wurtzite AlN [P63mc], Ge on Al's site next to interstitial H, charge -1, spin 1/2, about Cs symmetry, nucleus: N with 3 Al at 1.85 to 1.87 Å and 1 Ge at 2.10 Å, 2.1 Å from the atom with the most spin by r2SCAN on HSE06 geometries (remark: this charge is never the stable one) -> C$_{Q}$(¹⁴N) 1.14 MHz, Voronoi spin population of the atom 0.136 electrons
cubic BN, defect pair of N-site C and a B vacancy, charge 0, spin 1, about C3v symmetry, nucleus: N with 4 B at 1.56 to 1.58 Å, 2.46 Å from the atom with the most spin, mean of 6 alike by r2SCAN on HSE06 geometries -> C$_{Q}$(¹⁴N) 0.20 MHz, Voronoi spin population of the atom 0.040 electrons